First-principles data

β-silicon nitride, Au atom occupying a Si lattice site, charge -2, spin 1/2, about C1 symmetry, nucleus: N with 2 Si at 1.65 Å and 1 Au at 2.04 Å, 2.04 Å from the atom with the most spin by HSE06 => isotropic ¹⁴N hfcc 16.2 MHz, nitrogen-14 anisotropic hyperfine parameter (A∥ − a)/2 4.15 MHz, CQ(¹⁴N) -2.11 MHz, EFG asymmetry (Vxx − Vyy)/Vzz 0.36, local spin population from Voronoi analysis 0.085 electrons, Ns↑ − Ns↓ in the atom's PAW sphere 0.006 electrons